Simulation summary

Crystal, Space group, System, Theory, Remark, Result
low quartz (silica), -, "defect pair of a substitutional magnesium impurity at the silicon site and a substitutional sulfur impurity at the oxygen site, ground-state structure at each charge state q", DFT (r2SCAN), not checked against measurements, "(0/1−) level relative to the valence band maximum 2.95 eV; pressure derivative of the (0/-1) level position above the valence-band maximum 82 meV/GPa; pressure dependence of the (0/-1) level depth below E_C, d(E_C − E_T)/dP 12 meV/GPa"
aqueous cleavage of the Si-Si bond of SiF3-SiH2CH3 (a cluster model of carbon-doped silicon) by water, -, "3 further explicit waters, in pure water, a second alternative to the lowest path found, associative path", PBE0-D3(BJ)/SMD//B3LYP-D4, this method missed its lab check; a structure keeps a stray imaginary mode, maximum Gibbs energy rise from the reactants or any minimum to a later transition state at 25 °C 132.3 kJ mol⁻¹
hexagonal titanium (Ti), #194, "unsupported (0001) film with a thickness of 5.1 nm, made, thickness of 22 atomic planes", DFT (r2SCAN), "magnetic here, unlike the bulk, perhaps spuriously; functionals differ widely on its moments", max. site magnetic moment 0.91 Bohr magnetons; minimum local magnetic moment (negative if antiparallel to the largest) -0.91 Bohr magnetons; net total of the atom-resolved magnetic moments (22-atom cell) 0.00 Bohr magnetons
hexagonal aluminum nitride (AlN), #186, "H_N at an a-type edge threading dislocation, Burgers vector 1/3⟨11-20⟩, line along [0001], glide plane (1-100), core structure: 4 ring, one defect per 10.0 Å of line", DFT (r2SCAN), -, "shortest bond length of H at the dislocation core in the 0 charge state 1.63 Å; net atomic charge of H at the dislocation core from Löwdin population analysis, charge state 0 -0.21 e; separation between the most favourable binding site and the centre of the dislocation core in charge state 0 1.4 Å; excess Voronoi volume, in the undecorated dislocation core, of the lowest-energy site for defect charge 0 -3.2 %"
bare RuO2(110), -, "reaction MeOH → OMe* + H* (dissociative adsorption), 1.18 nm² cell", rev-vdW-DF2//r2SCAN+rVV10, not checked against measurements; its electronic state is in doubt; r2SCAN+rVV10's magnetism here may be an artefact, "adsorption energy prior to reaction, negative for binding -1.53 eV; energy of the product relative to the separated reactants -1.67 eV"
clean amorphous InGaZnO4 after replacing O with 2 F at 3.4 nm⁻², -, "recoil ejection of ZnF from the surface, kick along the outward normal to the group ZnF as a whole with ligands that it shared with its neighbours, which has 2 Zn-O, 2 Zn-F and 1 F-Ga bonds to the surface and whose Zn lies 1.20 Å below the highest atom, 1.16 nm² cell at 0 K, one trajectory after a recoil of 7.585 eV, the departing fragment being the kicked atoms with any ligands that hung on them, less any that have broken away", r2SCAN molecular dynamics, "may be off, as the trajectory didn't conserve energy well; a learned potential made the glass", departing fragment's kinetic energy normal to the surface at 150.21 fs 0.69 eV; departing fragment's kinetic energy normal to the surface at 192.12 fs 0.56 eV
"ZnO:Ge (P6_3mc, N_Ge = 8.8×10²⁰ cm⁻³, substitutional on 2.08% of the Zn sublattice)", -, "ordered neutral dopants, r2SCAN lattice parameters of the pristine host, site symmetry 3m, spin-orbit coupling neglected", LAK on r2SCAN geometries, the same calculation in HSE06 missed its lab check, theoretical change in E_g with doping (host-like valence edge to host-like conduction edge) -0.122 eV
"hydroxylated β-Ga2O3(010), with 5.8 terminal OH and 5.8 bridging OH per nm²", -, "reaction O-In(NMe2)2* + H2O → O-In(NMe2)(OH)* + HNMe2 (co-reactant's ligand exchange; following O-H* + In(NMe2)3 → O-In(NMe2)2* + HNMe2; the grafted In is bonded to one O and two OH of the surface), 1.37 nm² cell", ωB97M-V//r2SCAN+rVV10, not checked against measurements; other bonds change too, reaction energy from separated reactants to separated products 0.06 eV; energy cost of desorbing the gaseous product from the surface 1.23 eV
"Ge(SiH3)F2-SiH3 + HO2⁻ reaction in aqueous solution (Ge–Si bond oxidation, SiGe cluster model)", -, "3 extra explicit H2O, [etchant] = 1 M, multistep oxidation pathway", ωB97M-V/SMD//B3LYP-D4, this method missed its lab check, "reactant-complex free energy at 25 °C, referenced to the free reactants 6.7 kJ mol⁻¹; Gibbs free energy of the first intermediate (adduct) relative to the separated reactants at 25 °C 4.0 kJ mol⁻¹; Gibbs energy of the second transition state relative to the separated reactants (Si-O forms and Ge-O breaks, 25 °C) 8.6 kJ/mol; ΔG_INT2 vs. infinitely separated reactants, intact bond, 25 °C -4.6 kJ mol⁻¹; Gibbs energy of the third intermediate relative to the separated reactants, with the bond broken and nothing in its place, 25 °C -54.2 kJ mol⁻¹; Gibbs energy of the fourth transition state relative to the separated reactants (Ge-O forms and O-O breaks, 25 °C) -7.5 kJ/mol"
reaction Ir(hfac)(CO)2(g) + 15/2 O3(g) → Ir(s) + 5/2 CF2O(g) + 9/2 CO2(g) + 15/2 O2(g) + HF(g), -, hfac: hexafluoroacetylacetonate, rev-vdW-DF2, "this method missed its lab check, putting depositions too far uphill", "electronic energy change of the reaction, ΔE -26.37 eV; free energy of reaction, ΔG_r, at 200 °C and a partial pressure of 1 bar for each gas -31.31 eV; free energy of reaction, ΔG_r, at 300 °C and a partial pressure of 1 bar for each gas -32.33 eV; free energy of reaction, ΔG_r, at 400 °C and a partial pressure of 1 bar for each gas -33.33 eV"
Pca2₁ HfO2 with La on 3.12% and P on 3.12% of the cation sites, -, "fully relaxed, one Hf30LaPO64 special quasirandom structure (SQS), single-domain, x_1 along the long axis and x_3 along P, with P referenced to fluorite", DFT (LDA), not checked against measurements, piezoelectric modulus e33 -1.31 C m⁻²; piezoelectric modulus e31 -1.34 C m⁻²; piezoelectric modulus e32 -1.23 C m⁻²; piezoelectric modulus e15 -0.07 C m⁻²; piezoelectric modulus e24 0.74 C m⁻²
cubic aluminum (Al), #225, "bromine in an interstitial position, p(HBr) = p(H2) = 1 bar, assuming no compound formation", RPBE on rescaled r2SCAN geometries, "not checked against measurements; the small cell strains the interstitial, raising its energy", log10 of the bromine solubility (atoms per host atom) at 100 °C -72.5; log10 of the bromine solubility (atoms per host atom) at 400 °C -42.4; log10 of the bromine solubility (atoms per host atom) at 800 °C -28.4
4H-silicon carbide, #186, "defect pair of a substitutional arsenic impurity at the silicon site and a substitutional magnesium impurity at the silicon site, 4H polytype, charge +1, spin 1, on the hexagonal site of Si and the quasi-cubic site of Si, about Cs symmetry, nucleus: Si with 4 C at 1.85 to 1.89 Å, 3.77 Å from the atom with the most spin, mean of 2 alike", PBEsol on HSE06 geometries, -, site spin magnetisation (Voronoi-cell integration) 0.011 electrons
zinc-blende Si0.5Ge0.5, -, "defect pair of a substitutional phosphorus impurity at the silicon site and fluorine in an interstitial position, an ordered alloy, charge 0, Cs symmetry, atom: the defect's F, with 1 Si as neighbours", DFT (r2SCAN), -, "largest principal self-force constant with all other atoms frozen 7.09 eV/Å²; intermediate principal value of the onsite force-constant tensor Φ_ii (all other atoms clamped) 4.50 eV/Å²; on-site IFC (softest axis, other atoms fixed) 4.11 eV/Å²"
gas-phase dissociative electron attachment e⁻ + Co(iPr-amd)2 → Co(iPr-amd)⁻ + iPr-amd, -, "iPr-amd: N,N'-diisopropylacetamidinato", ωB97M-V//ωB97X-D3(BJ), not checked against measurements; a ground state's spin is unsure, 0 K thermochemical threshold energy 3.85 eV
gaseous In(OH2), -, name: aquaindium, binary-encounter-Bethe (BEB) theory on G0W0 levels//ωB97X-D3(BJ), this method missed its lab check, peak electron-impact TICS 8.53 Å²
Ge-H bond cleavage of cluster GeH2(SiH3)-H (SiGe model) by OH⁻(aq) with N(CH3)4⁺(aq), -, "associative mechanism, not the lowest pathway located, 3 additional explicit waters, preformed etchant complex at 1 mol/L", LC-ωPBE-D3(BJ)/SMD//B3LYP-D4, this method missed its lab check; ωB97M-V's barriers for Ge and SiGe are far above those from measured etch rates, maximum Gibbs energy rise from the reactants or any minimum to a later transition state at 25 °C 123.3 kJ mol⁻¹
amorphous oxide with a metal composition of In:Ga:Zn = 1:4:1, -, "O atom (bonded to 2 In, 1 Ga and 1 Zn; 2.83 Å from the defect) at interstitial H (charge +1; as a hydroxyl; nearest metals Zn at 2.5 Å, Ga at 2.6 Å, In at 2.6 Å, Ga at 2.8 Å and Ga at 2.8 Å)", DFT (r2SCAN), such values missed their lab check; a learned potential made the glass; includes a lasting rearrangement of the glass, ¹⁷O C_Q -3.10 MHz; asymmetry η_Q of the quadrupole coupling tensor 0.84
cleavage of the ZnCl–SiCl3 bond in gas-phase Zn(SiCl3)Cl, -, -, CCSD(T)//ωB97X-D3(BJ), not checked against measurements, BDE at 0 K 3.17 eV
wurtzite Al0.67Sc0.33N(0001) film sandwiched between two Mo(110) electrodes under short-circuit boundary conditions, -, "8 cation planes thick, ordered alloy with zigzag chains of the rarer cation, bcc Mo strained to fit the film, single domain, with Y in place of all the outermost cations at its top interface, polarized toward the top interface", LDA on r2SCAN+rVV10 geometries, not checked against measurements; an interface reacted, n-type Schottky barrier shift at the top interface with respect to the stoichiometric case 0.21 eV
Ir migration along the Σ5 (310)[001] symmetric tilt grain boundary in fcc Rh, -, -, DFT (r2SCAN), this method missed its lab check; may depend on the cell's width, "Ir interstitial/interstitialcy migration energy, [1-30] direction 0.52 eV"
elementary step (CH3)3CNH2* + O* ⟶ CH3C(CH2)(CH3)NH2* + OH* on O-precovered Mo(110) at 10.7 O per nm², -, 1.12 nm² surface supercell, rev-vdW-DF2, "this method missed its lab check on clean surfaces' barriers; the layer has a lower arrangement that the search missed; the layer rearranges into a higher form than its reference, and a lower one may exist", "barrier height from the separately adsorbed reactants 1.55 eV; change in apparent activation energy relative to the clean surface, both measured from the gas phase 0.48 eV"
"Be-doped GaAlAs2 (P-4m2, 1.4×10²¹ cm⁻³, 12.5% of Al sites substituted)", -, "non-SOC calculation, ordered alloy host at its undoped r2SCAN lattice constants, periodic neutral impurity array", TASK on r2SCAN geometries, not checked against measurements, theoretical band gap of the pristine host 1.993 eV
alpha-Al2O3, R-3c, "Sc on Al's site, charge -1, 1 unpaired electron, no free-carrier scattering, averaged over directions", HSE06 (partly with r2SCAN force constants) + T-matrix and Boltzmann transport, the same calculation in r2SCAN missed its lab check on dopants that give free carriers; the defect's scattering is probably a little low; leaves out scattering by the defect's spin or reorientation, "threshold defect concentration (10% decrease in lattice thermal conductivity κ_lat, 300 K) 3.3e+19 cm⁻³; threshold defect concentration (50% decrease in lattice thermal conductivity κ_lat, 300 K) 5.9e+20 cm⁻³"
amorphous In-Ga-Zn oxide (In:Ga:Zn = 5:1:6), -, "O atom (bonded to 2 In and 2 Zn; 3.41 Å from the defect) at an O vacancy (charge +2; the missing O was bonded to 1 In and 2 Zn; nearest metals In at 2.2 Å, Zn at 2.7 Å, Zn at 2.8 Å, Zn at 2.8 Å and Zn at 3.0 Å)", DFT (r2SCAN), such values missed their lab check; a learned potential made the glass; includes a lasting rearrangement of the glass, ¹⁷O C_Q -3.51 MHz; asymmetry η_Q of the quadrupole coupling tensor 0.60
unpassivated GaSb(110) surface, -, "etch step *SbH + HCl(g) → Cl (on 1 Ga) + *SbH-H (HCl splitting its H-Cl bond; once the site has reacted with 1 HCl), 1.58 nm² supercell", HSE06-D3(BJ)//r2SCAN+rVV10, not checked against measurements, pre-reaction adsorption energy (negative = favorable) -0.66 eV; E(product) − E(separated reactants) -0.46 eV
gaseous BF3(NH3), -, name: amminetrifluoroboron, binary-encounter-Bethe (BEB) theory on G0W0 levels//ωB97X-D3(BJ), this method missed its lab check, peak electron-impact TICS 8.03 Å²
zinc blende BeO, -, cell relaxed to zero stress, r2SCAN+rVV10, -, Be effective coordination number 4.0; average bond length l_av of Be 1.641 Å; O effective coordination number 4.0; average bond length l_av of O 1.641 Å
SiCl4* scission to SiCl3* + Cl* on Si-terminated Mo3Si (110) precovered by 4.4 Cl nm⁻², -, 1.35 nm² surface supercell, harmonic transition-state theory on optB88-vdW//rev-vdW-DF2, the same calculation in rev-vdW-DF2 missed its lab check on clean surfaces' barriers; any barrier to entering the layer is left out; DFT didn't follow the whole path, "common logarithm of the reaction probability per surface collision from the gas phase at 300 °C, layer blocking not included -1.0"
amorphous gallium zinc oxide with an atomic Ga:Zn ratio of 2:1, -, "Ga atom (bonded to 5 O at 1.88 to 2.10 Å), quenched, defect-free, sample ID 5", r2SCAN with semicore states, "such values missed their lab check; a learned potential made the glass; the sign means little, as η is near 1", ⁷¹Ga NMR quadrupolar coupling parameter C_Q -10.4 MHz
hexagonal tantalum nitride (TaN), #187, "unsupported (0001) film with a thickness of 0.72 nm, made, 5 atomic layers, both faces Ta-terminated, with 6.7 F atoms/nm² adsorbed in an ordered layer on the top face, in a competing nonmagnetic state", DFT (r2SCAN), functionals differ widely on its moments; not relaxed again in its lowest spin state; the magnetic state may be spurious, energy per 11-atom cell relative to the spin state with moments of up to 0.17 μB summing to 0.36 μB 0.006 eV
wurtzite GaN with Be on 8.33% of the cation sites and Si on 8.33% of the cation sites, -, "stress-free, one quasi-random Ga40Be4Si4N48 cell, lowest unconstrained path found for polarization reversal in 48 formula units", r2SCAN+rVV10, not checked against measurements, switching barrier E_b 104.9 meV per formula unit